First-principles data

When cubic cobalt cadmium boride Co21Cd2B6 (Fm-3m, no. 225) is calculated with DFT (PBE), the formation energy per atom is -0.1 eV per atom.

We ran r2SCAN meta-GGA on triclinic Ge2BiSbTe5 (P1, no. 1) (P1 order with 56% unlike pairs) and found that its formation energy per atom is -0.1 eV per atom.

We ran DFT-LDA on tetragonal Co-Ni compound CoNi (P4/nmm, no. 129) (remark: doubtful: it includes the strain energy of another functional's geometry) and found that its formation energy per atom is 0.0 eV per atom.

When orthorhombic C2Si (Imm2, no. 44) is calculated with DFT (PBE), the formation energy per atom is 0.2 eV per atom.

We ran DFT (PBEsol) on In4Ga2P3Sb3 (P3m1) and found that its formation energy per atom is -0.1 eV per atom.

When orthorhombic ordered GaP0.75As0.25 (Amm2, no. 38) is calculated with DFT (PBEsol), the formation energy per atom is -0.4 eV per atom.

When rhombohedral ordered Sn0.2Ge0.1Si0.7 (R3m, no. 160) is calculated with DFT (PBEsol), the formation energy per atom is 0.1 eV per atom.

When fluorite-type copper dialuminide is calculated with DFT (PBEsol), the formation energy per atom is -0.2 eV per atom. In experiments on CuAl2 (θ, I4/mcm), the formation enthalpy is -40.2 kJ/mol.

We ran PET-OMat-S (machine-learned potential) on VMo2GeSi5 (I4mm) and found that its formation energy per atom is -0.4 eV per atom.

When tetragonal ordered SnS0.5Se0.5 (P4/nmm, no. 129) is calculated with DFT (PBEsol), the formation energy per atom is -0.4 eV per atom.

When orthorhombic gold copper magnesium silicide AuCuMg2Si2 (F222, no. 22) is calculated with DFT (PBEsol), the formation energy per atom is 0.0 eV per atom.

When trigonal Cd4Mg2S3Se3 (P3m1, no. 156) is calculated with revTPSS (remark: doubtful: it includes the strain energy of another functional's geometry), the formation energy per atom is -0.8 eV per atom.

When orthorhombic cesium chromium sulfide Cs2CrS2 (Ibam, no. 72) is calculated with DFT (PBE), the formation energy per atom is -0.9 eV per atom.

We ran r2SCAN meta-GGA on rhombohedral ordered AlP0.2As0.8 (R3m, no. 160) (remark: doubtful: it includes the strain energy of another functional's geometry) and found that its formation energy per atom is -0.7 eV per atom.

When hexagonal Y3CF5 (P-62m, no. 189) is calculated with DFT (PBEsol), the formation energy per atom is -2.9 eV per atom.

When rhombohedral CuAlC2O6 (R-3, no. 148) is calculated with DFT (PBE) (remark: doubtful: it includes the strain energy of another functional's geometry), the formation energy per atom is -1.6 eV per atom.

When trigonal Nb-Mo compound NbMo2 (P-3m1, no. 164) is calculated with MACE-MPA-0 (machine-learned potential), the formation energy per atom is -0.1 eV per atom.

When Ni3Cd2Si3As6 (I-43m) is calculated with DFT (PBE), the formation energy per atom is 0.0 eV per atom.

We ran DFT (PBEsol) on tetragonal ordered Hf0.5Zr0.5O2 (P-4m2, no. 115) and found that its formation energy per atom is -3.5 eV per atom.

We ran r2SCAN meta-GGA on monoclinic ordered NbAs0.25P0.75 (Cc, no. 9) (Cc order with 38% unlike pairs) (remark: doubtful: it includes the strain energy of another functional's geometry) and found that its formation energy per atom is -1.0 eV per atom.

When trigonal tantalum tungsten vanadium carbide Ta4WVC6 (P3m1, no. 156) is calculated with PET-OMAD-S (machine-learned potential), the formation energy per atom is -0.5 eV per atom.

We ran r2SCAN meta-GGA on tetragonal ordered InP0.5As0.5 (P-4m2, no. 115) and found that its formation energy per atom is -0.4 eV per atom.

We ran SCAN on trigonal Ge2SbInTe5 (P3m1, no. 156) (remark: doubtful: it includes the strain energy of another functional's geometry) and found that its formation energy per atom is -0.1 eV per atom.

When trigonal lanthanum lutetium aluminum oxide LaLuAl2O6 (P-3m1, no. 164) is calculated with MACE-MPA-0+D3(BJ) (machine-learned potential), the formation energy per atom is -3.4 eV per atom.